Calculated properties

Compound; Case; Method; d_avg of the bonds involved in the stretching mode [Å]
α-quartz SiO₂(0001) (9.7 geminal silanols nm⁻²); "band of the antisymmetric Si-O stretch of OH bonded to Si (mixed with the bend of OH bonded to Si; 2 modes per cell) at the reacting site before the step O-H* + HfCl4 → O-HfCl3* + HCl, 1.4 nm² cell"; DFT (PBEsol); 1.633